PBE0 run on thallium copper protactinium fluoride Tl₁₁CuPa₄F₃₂ in Pm finished: ΔE_f = -2.95 eV per atom